Computed values

formula  space group  functional  result
KLiAgSbSe4  I-4  an optimally tuned hybrid (PBE-based, with a spin-orbit correction)  calculated energy difference ΔE$_{g}$ between the smallest direct and fundamental band gaps using the optimally tuned (OT) hybrid 0.00 eV
LiSr$_{2}$CuAs$_{2}$  Pmmn  an optimally tuned hybrid (PBE-based, with a spin-orbit correction)  calculated energy difference ΔE$_{g}$ between the smallest direct and fundamental band gaps using the optimally tuned (OT) hybrid 0.00 eV
Sc$_{2}$HfPt$_{3}$SnSb$_{2}$  I-4m2  an optimally tuned hybrid (PBE-based, with a spin-orbit correction)  calculated energy difference ΔE$_{g}$ between the smallest direct and fundamental band gaps using the optimally tuned (OT) hybrid 0.04 eV
Li$_{2}$MgO$_{2}$  P-3m1  an optimally tuned hybrid (PBE-based)  calculated energy difference ΔE$_{g}$ between the smallest direct and fundamental band gaps using the optimally tuned (OT) hybrid 0.00 eV; tuned fraction of short-range exact exchange 34.2 %; Wannier spread Ω of the orbital used for tuning 0.91 Å²
TlRhGeSeS$_{3}$  R-3  an optimally tuned hybrid (PBE-based, with a spin-orbit correction)  calculated energy difference ΔE$_{g}$ between the smallest direct and fundamental band gaps using the optimally tuned (OT) hybrid 0.17 eV
rocksalt BaO  -  an optimally tuned hybrid (PBE-based, with a spin-orbit correction)  calculated energy difference ΔE$_{g}$ between the smallest direct and fundamental band gaps using the optimally tuned (OT) hybrid 0.00 eV
BeGeN$_{2}$  P2$_{1}$  an optimally tuned hybrid (PBE-based, with a spin-orbit correction)  calculated energy difference ΔE$_{g}$ between the smallest direct and fundamental band gaps using the optimally tuned (OT) hybrid 0.00 eV
NbO(AsO$_{4}$)  P4/n  an optimally tuned hybrid (PBE-based, with a spin-orbit correction)  calculated energy difference ΔE$_{g}$ between the smallest direct and fundamental band gaps using the optimally tuned (OT) hybrid 0.22 eV